Computed values

When half-Heusler VRuSb (F-43m) is calculated with DFT-r2SCAN, the net magnetization is 0.0 μB/atom.

We ran DFT-r2SCAN on RhSn2 (Cmce) and found that its net magnetization is 0.0 μB/atom.

We ran DFT-r2SCAN on Y2URu2 (Pbam) (remark: the magnetic order is undecided) and found that its net magnetization is 0.2 μB/atom.

We ran r²SCAN+U on Zn3FeInO6 (R3m) and found that its net magnetization is 0.0 μB/atom.